Co at the (11-21)[1-100] symmetric tilt grain boundary in hcp Ru (1.19 solute atoms per nm²) was studied in RPBE (remark: the same calculation in r2SCAN missed its lab check), where its solute segregation energy from its most stable site in bulk Ru to the most favourable segregation site (negative for exothermic segregation) equals -0.24 eV.